Calculations on Fe2IrPt6 (Fmmm, no. 69) with r2SCAN with spin–orbit coupling yield a magneto-crystalline anisotropy energy density K_MCA of 3.53 MJ/m³ and a MAE of 1.4 meV per magnetic atom.

Calculations on TlCuAsCl6 (C2) with r2SCAN+rVV10 shifted to the HSE06 gap yield a direct absorption coefficient at 589 nm of 5.2 per μm.

With r2SCAN, we obtain for Nb5Mo4Mn (P4/mmm, no. 123) (remark: With all its spins parallel, the crystal lies 18 meV per spin above this order in r2SCAN, which is far more than in the model. So its spins don't follow the model, and none of these values can be relied on) a mean-field transition temperature T_MF of 1240 K and a θ_CW of 1240 K.

Calculations on LiAuO2 (I4122) with r2SCAN yield a gold electric field gradient (V_zz) of 25.5 ×10²¹ V/m² and a quadrupole asymmetry parameter for gold of 0.40.

Calculations on mobile electrons in Bi2B8O15 (P-1, no. 2) with HSE06 with spin–orbit coupling (remark: The electrons are so heavy that they may hop rather than move in bands, which the calculation assumes) yield a thermopower at 900 K for a doping level of 1e+18 cm⁻³ of -772 μV/K, a thermopower at 900 K for a doping level of 1e+19 cm⁻³ of -573 μV/K, a thermopower at 900 K for a doping level of 1e+20 cm⁻³ of -375 μV/K and a thermopower at 900 K for a doping level of 1e+21 cm⁻³ of -175 μV/K.

Calculations on PbSb2Te4 (R-3m) with r2SCAN with spin–orbit coupling (remark: The undoped crystal's own electrons and holes change the coefficient by 10 μV/K or more up to 10¹⁸ per cm³ at 300 K, up to 10¹⁹ at 600 K and up to 10²⁰ at 900 K, and the second set's often at heavier doping and lower temperature too. Those values hang on the gap, and on giving electrons and holes the same relaxation time. r2SCAN can close a real gap. HSE06 gives these bands a gap of 0.12 eV) yield a Seebeck coefficient S of the undoped material at 600 K of 10 μV/K and a Seebeck coefficient S of the undoped material at 900 K of 13 μV/K.

Calculations on the 193Ir Mössbauer resonance in MoMnIr2 (P4/mmm, no. 123) with r2SCAN yield an Ir quadrupole splitting of 1.26 mm/s, an iridium electric field gradient (V_zz) of 7.35 ×10²¹ V/m² and a quadrupole asymmetry parameter for iridium of 0.84.

Calculations on Hg2CdTe2S (Cmc21) with r2SCAN+rVV10 yield an rms vibrational amplitude of Hg in the a direction at 298 K of 0.188 Å, an rms displacement u_rms of Hg along [010] at T = 298 K of 0.206 Å, an rms vibrational amplitude of mercury in the c direction at 298 K of 0.207 Å, an rms vibrational amplitude of Cd in the a direction at 298 K of 0.171 Å, an rms displacement u_rms of Cd along [010] at T = 298 K of 0.154 Å and an rms vibrational amplitude of cadmium in the c direction at 298 K of 0.148 Å.

Calculations on KNa3Au2Sb2 (Pm, no. 6) with r2SCAN+rVV10 yield an Au NQCC (absolute value) of 560 MHz and a highest pure quadrupole resonance frequency of gold of 291 MHz.

Calculations on Pt in an interstitial position in a-O63.64La18.18Si18.18 with HSE06 (remark: this method missed its lab check; a learned potential made the glass; only 2 of 6 sites gave a value) yield a standard deviation over sites of the vertical charge transition level above the VBM, charge +4 to +3 of 0.14 eV.

With r2SCAN, we obtain for Ni3AuN (Pmmm) a gold electric field gradient (V_zz) of -3.52 ×10²¹ V/m², a quadrupole asymmetry parameter for gold of 0.20, an Au NQCC (absolute value) of 46.6 MHz and a highest pure quadrupole resonance frequency of gold of 23.4 MHz.

Calculations on Mn3RhPd12 (P4/mmm, no. 123) with r2SCAN with spin–orbit coupling yield a magneto-crystalline anisotropy energy density K_MCA of 0.69 MJ/m³, a MAE of 0.25 meV per magnetic atom, a magnetocrystalline anisotropy field μ₀H_A of 2.0 T, a dimensionless magnetic hardness (κ) of 1.08 and an upper bound on (BH)_max of 148 kJ/m³.

With r2SCAN, we obtain for Cu2InAlSe2S2 (C2, no. 5) a one-dimensional rms displacement of Cu atoms at 0 K of 0.055 Å, a one-dimensional rms displacement of In atoms at 0 K of 0.041 Å, a one-dimensional rms displacement of Al atoms at 0 K of 0.052 Å, a one-dimensional rms displacement of Se atoms at 0 K of 0.042 Å and a one-dimensional rms displacement of S atoms at 0 K of 0.051 Å.

Calculations on the SiO2(111) (α-cristobalite type)–Au(001) interface with r2SCAN+rVV10 with HSE06 band edges yield an electron Schottky barrier of 2.95 eV. Measurements on Au on SiO2 (amorphous) find a Schottky barrier for electrons of 4.1 eV (film, relative to Al barrier taken as 3.2 eV, MOS C-V flatband voltage).

Calculations on P-62m TaN(10-10) on Pmc21 AlInN2(100) [wurtzite (11-20)] with r2SCAN+rVV10 with HSE06 band edges (remark: this method failed a lab check: a barrier's change between two metals on one substrate) yield an electron Schottky barrier of 0.67 eV and a hole Schottky barrier of 1.84 eV.

With r2SCAN with spin–orbit coupling, we obtain for LaMnInSe3 (Cmcm, no. 63) a Mn orbital moment for magnetization along [0.08 1 0] of 0.020 μ_B and a Mn orbital moment for magnetization along [1 −0.01 0] of 0.018 μ_B.

With r2SCAN, we obtain for NaAuF4 (I4/mcm, no. 140) an Au NQCC (absolute value) of 312 MHz and a highest pure quadrupole resonance frequency of gold of 156 MHz.

With r2SCAN+rVV10, we obtain for AgTcO4F (P-1, no. 2) an average electron effective mass of 9.00 mₑ.

Calculations on CaMnZnP (P4/nmm, no. 129) with r2SCAN with spin–orbit coupling yield an orbital moment μ_L of Mn for spins parallel to the c axis of 0.012 μ_B and an orbital moment of Mn for a-axis magnetisation of 0.015 μ_B.

With r2SCAN, we obtain for the 197Au Mössbauer resonance in Au2In3Ga9 (Immm, no. 71) an Au quadrupole splitting of 1.49 mm/s, a gold electric field gradient (V_zz) of 14.0 ×10²¹ V/m² and a quadrupole asymmetry parameter for gold of 0.15.

With r2SCAN with spin–orbit coupling, we obtain for BaCoP (P4/nmm, no. 129) an orbital moment μ_L of Co for spins parallel to the c axis of 0.012 μ_B.

With r2SCAN, we obtain for Zr2Ir2In (P4/mbm, no. 127) an Ir NQCC (absolute value) of 246 MHz and a highest pure quadrupole resonance frequency of iridium of 133 MHz.

With r2SCAN, we obtain for the 197Au Mössbauer resonance in WPd2Au (R-3m, no. 166) an Au quadrupole splitting of 1.41 mm/s, a gold electric field gradient (V_zz) of 13.3 ×10²¹ V/m² and a quadrupole asymmetry parameter for gold of 0.00.

With HSE06, we obtain for a vacancy on the Bi sublattice in AgBi3Te5 (C2/m, no. 12) (4i site at (0.03, 0, 0.29)) (remark: further charges may be stable) a (+1/−3) charge transition level above the VBM of 0.10 eV and a (+1/−3) charge transition level below the CBM of 0.50 eV.

With HSE06 with spin–orbit coupling, we obtain for p-type carriers in NaCuO2 (C2/m, no. 12) a thermopower at 900 K for a doping level of 1e+18 cm⁻³ of 886 μV/K, a thermopower at 900 K for a doping level of 1e+19 cm⁻³ of 688 μV/K, a thermopower at 900 K for a doping level of 1e+20 cm⁻³ of 490 μV/K and a thermopower at 900 K for a doping level of 1e+21 cm⁻³ of 295 μV/K.

Calculations on Hf2Ir5Sn (Pbam, no. 55) with r2SCAN yield a hafnium electric field gradient (V_zz) of -7.12 ×10²¹ V/m², a Hf NQCC (absolute value) of 580 MHz and a highest pure quadrupole resonance frequency of hafnium of 123 MHz.

Calculations on HfRhIr (P6_3/mmc, no. 194) with r2SCAN yield an iridium electric field gradient (V_zz) of -8.66 ×10²¹ V/m², a quadrupole asymmetry parameter for iridium of 0.00, an Ir NQCC (absolute value) of 171 MHz and a highest pure quadrupole resonance frequency of iridium of 85.4 MHz.

With HSE06 with spin–orbit coupling, we obtain for p-type carriers in Ba3Bi2O6 (P-1, no. 2) (remark: The holes are so heavy that they may hop rather than move in bands, which the calculation assumes) a thermopower at 300 K for a doping level of 1e+21 cm⁻³ of 63 μV/K.

Calculations on the 197Au Mössbauer resonance in TmAu2 (I4/mmm, no. 139) with r2SCAN yield an Au quadrupole splitting of -1.40 mm/s, a gold electric field gradient (V_zz) of -13.2 ×10²¹ V/m² and a quadrupole asymmetry parameter for gold of 0.00.

With r2SCAN+U, we obtain for quadruple perovskite SmCu3Fe4O12 (at 600 kelvin) an ω at 50% κ_ph accumulation of 65 cm^-1 and an ω at 90% κ_ph accumulation of 249 cm^-1.

Calculations on trigonal HfS2(0001) grown on rhombohedral Bi2Te2S(0001) with r2SCAN+rVV10 with HSE06 band edges (remark: this method missed its lab check) yield a conduction band discontinuity ΔE_c (positive if higher in HfS2) of 0.27 eV.

With r2SCAN+rVV10 and r2SCAN, we obtain for InAl2As3 (Cc) a polaronic hole mass of 0.52 mₑ.